DFT results

r2SCAN predicts that BaHf(PO4)2 (P-3) (at 300 K) has a phononic part of the thermal conductivity of 1.5 W/m·K, a κ_L (isotopically pure) of 1.5 W/m·K, a κ_ph with boundary scattering for 100 nm grains of 1.4 W/m·K and a specific-heat-weighted anharmonic phonon linewidth in percent of frequency of 3.9.

HSE06 with spin–orbit coupling gives holes in hexagonal Ba₃ScTe₅ (P6₃/mcm) a S at carrier concentration 1e+19 cm⁻³ and T = 900 K of 3 μV/K and a S at carrier concentration 1e+20 cm⁻³ and T = 900 K of 2 μV/K.

r2SCAN predicts that cubic EuZn (Pm3̄m) has a position of the lowest plasmon resonance of 9.68 eV.

r2SCAN with spin–orbit coupling predicts that tetragonal Ti₅Mn₄Pd (P4/mmm) has a magnetocrystalline anisotropy energy per unit volume of -0.076 MJ/m³ and a MCA energy of -0.033 meV per magnetic atom.

r2SCAN predicts that trigonal Pt₂Ga₂Al (P3̄m1) has a principal EFG component V_zz at the Pt site of -1.12 ×10²¹ V/m² and an electric field gradient asymmetry η at the platinum nucleus of 0.00.

r2SCAN gives monoclinic FeAu₂InO₆ (C2/c) a mean-field estimate of the ordering temperature of 323 K, a Weiss constant θ of -309 K, a magnon bandwidth W of 35 meV and a maximum magnon velocity of 15 km s⁻¹.

r2SCAN+U with HSE06's shift gives a-Si–Al–La–O–N (27.4 at.% Si, 7.5 at.% Al, 6.6 at.% La, 24 at.% O and 34.6 at.% N) (remark: a learned potential made the glass) a calculated optical band gap (Tauc) of 4.399 eV and a n(633 nm) of 1.944.

r2SCAN with HSE06 band edges predicts that a Nb antisite on the Li site (Nb(Li)) in ilmenite LiNbO₃ (remark: further charges may be stable) has a charge-state transition level (+1/-2) referenced to the VBM of 4.56 eV, a charge-state transition level (+1/-2) under the CBM of 0.94 eV, a charge-state transition level (-2/-3) referenced to the VBM of 4.84 eV, a charge-state transition level (-2/-3) under the CBM of 0.65 eV, a charge-state transition level (-3/-4) referenced to the VBM of 5.03 eV and a charge-state transition level (-3/-4) under the CBM of 0.46 eV.

r2SCAN with HSE06 band edges predicts that a vanadium antisite on the Bi site in triclinic Bi₄V₂O₁₁ (P1̄) (site 2i at 0.26 0.09 0.35) (remark: further charges may be stable) has a spectral width of the emission at T = 300 K (h⁺ capture, initial q = +1) of 0.57 eV.

r2SCAN gives monoclinic Cr₂Rh₆Pt (C2/m) a principal EFG component V_zz at the Pt site of -7.26 ×10²¹ V/m² and an electric field gradient asymmetry η at the platinum nucleus of 0.06.

r2SCAN gives the 193Ir Mössbauer spectrum of rhombohedral NaPb₂IrO₆ (R3) a nuclear quadrupole splitting of Ir of -0.67 mm/s, a principal EFG component V_zz at the Ir site of -4.34 ×10²¹ V/m² and an electric field gradient asymmetry η at the iridium nucleus of 0.00.

HSE06 with spin–orbit coupling gives holes in rhombohedral Ba₂CaC₆O₆N₆ (R3̄) (remark: The holes are so heavy that they may hop rather than move in bands, which the calculation assumes) a S at carrier concentration 1e+18 cm⁻³ and T = 900 K of 835 μV/K, a S at carrier concentration 1e+19 cm⁻³ and T = 900 K of 637 μV/K, a S at carrier concentration 1e+20 cm⁻³ and T = 900 K of 438 μV/K and a S at carrier concentration 1e+21 cm⁻³ and T = 900 K of 238 μV/K.

r2SCAN+rVV10 gives rhombohedral Rb₆OCl₃ (R3̄c) an electron population outside the atomic regions per formula unit of 0.42.

r2SCAN gives trigonal Sr₂PtSn₆ (P3̄m1) a principal EFG component V_zz at the Pt site of -10.3 ×10²¹ V/m² and an electric field gradient asymmetry η at the platinum nucleus of 0.00.

r2SCAN predicts that tetragonal CeAu₄Cd₂ (I4/mmm) has a principal EFG component V_zz at the Au site of 10.2 ×10²¹ V/m², an electric field gradient asymmetry η at the gold nucleus of 0.14, an absolute value of the nuclear quadrupole coupling constant of gold of 135 MHz and a highest zero-field quadrupole resonance frequency of the Au nuclei of 68.0 MHz.

r2SCAN gives the 189Os Mössbauer spectrum of rhombohedral Sr₂CrOsO₆ (R3̄) an osmium nuclear quadrupole coupling e²Qq of 0.46 mm/s, a principal EFG component V_zz at the Os site of 0.65 ×10²¹ V/m² and an electric field gradient asymmetry η at the osmium nucleus of 0.00.

HSE06 with spin–orbit coupling predicts that hexagonal MoTe₂ (P6̄m2) has an undoped thermopower at 600 K with ∇T along c of -1038 μV/K and an undoped thermopower at 900 K with ∇T along c of -782 μV/K.

HSE06 gives the Bi self-interstitial (Biᵢ) in cubic antiperovskite Sr₃BiN a charge-state transition level (+1/-1) referenced to the VBM of 0.16 eV and a charge-state transition level (+1/-1) under the CBM of 0.76 eV.

r2SCAN+U predicts that monoclinic LiCrP₂O₇ (P2₁) has a Li root mean square displacement (1D RMSD) at 298 K of 0.121 Å, a Cr root mean square displacement (1D RMSD) at 298 K of 0.063 Å, a P root mean square displacement (1D RMSD) at 298 K of 0.066 Å and an O root mean square displacement (1D RMSD) at 298 K of 0.089 Å.

r2SCAN predicts that full-Heusler Fe2NbAl (Fm-3m) has a m*_pol (electron) of 0.29 mₑ.

HSE06 with spin–orbit coupling gives trigonal WMo₃Se₄S₄ (P3m1) an intrinsic c-axis conductivity normalised by the relaxation time τ at 600 K of 4.7e-05 ×10¹⁸ per Ω m s and an intrinsic c-axis conductivity normalised by the relaxation time τ at 900 K of 0.0015 ×10¹⁸ per Ω m s.

r2SCAN+rVV10 predicts that Im3̄m Fe (110) grown on Cmc2₁ Si₂N₂O (100) (remark: this method failed a lab check: work of separation) has an interface separation energy of 2.85 J m-2.

HSE06 with spin–orbit coupling predicts that holes in rhombohedral BaNiF₆ (R3̄m) has a S at carrier concentration 1e+18 cm⁻³ and T = 300 K of 668 μV/K, a S at carrier concentration 1e+19 cm⁻³ and T = 300 K of 470 μV/K, a S at carrier concentration 1e+20 cm⁻³ and T = 300 K of 276 μV/K and a S at carrier concentration 1e+21 cm⁻³ and T = 300 K of 110 μV/K.

r2SCAN with HSE06 band edges predicts that a K vacancy (V(K)) in hexagonal K₂HfH₆ (P6̄2m) (in equilibrium with the phases into which the crystal would decompose) (remark: further charges may be stable) has a formation energy in the +2 charge state with the Fermi level at the valence band maximum of 0.35 eV.

r2SCAN predicts that CrSb2 (P-1) has a number of electrons in occupied 3d states per Cr atom of 5.0, a mean energy of the filled chromium 3d states measured from the Fermi level of -1.78 eV, a number of electrons in occupied 5s states per Sb atom of 1.7, a mean energy of the filled antimony 5s states measured from the Fermi level of -9.26 eV, a number of electrons in occupied 5p states per Sb atom of 3.4 and a mean energy of the filled antimony 5p states measured from the Fermi level of -2.81 eV.

r2SCAN gives tetragonal LaMgAu₂Zn (I4̄m2) a principal EFG component V_zz at the Au site of -16.6 ×10²¹ V/m², an electric field gradient asymmetry η at the gold nucleus of 0.48, an absolute value of the nuclear quadrupole coupling constant of gold of 220 MHz and a highest zero-field quadrupole resonance frequency of the Au nuclei of 114 MHz.

r2SCAN+rVV10 predicts that a film of Bi (0001) on Fe2P-type Pd₂Si (0001) has an effective work of adhesion min(W_sep, 2γ_metal) of 0.48 J m-2.

r2SCAN gives tetragonal AlAsO₄ (I4̄) (at 300 K) a 100 × τ_4ph⁻¹/τ_total⁻¹ for heat-carrying modes of 6 and a percentage of lattice thermal conductivity from wave-like tunnelling of 1.

r2SCAN predicts that amorphous Al0.8In0.2O1.5 on 4H-SiC (remark: a learned potential made the glass) has a dielectric layer mass density of 3.860 g/cc and a gate dielectric optical permittivity ε_opt of 2.998.

r2SCAN predicts that the 193Ir Mössbauer spectrum of CaIrSi2 (Cmcm) has a nuclear quadrupole splitting of Ir of 2.66 mm/s, a principal EFG component V_zz at the Ir site of 15.2 ×10²¹ V/m² and an electric field gradient asymmetry η at the iridium nucleus of 0.91.

r2SCAN gives IrSb3 (Im-3) (at 300 K) a median free path of the heat carriers of 250 nm, a median heat-carrier speed of 2.4 km s⁻¹ and a median relaxation time τ of the heat carriers of 73 ps.

r2SCAN with spin–orbit coupling predicts that tetragonal Fe₆CoGe (P4/mmm) has a magnetocrystalline anisotropy energy per unit volume of 0.47 MJ/m³, a MCA energy of 0.040 meV per magnetic atom, a μ₀H_K of 0.54 T, a magnetic hardness parameter κ of 0.35 and an upper limit of the energy product of 708 kJ/m³.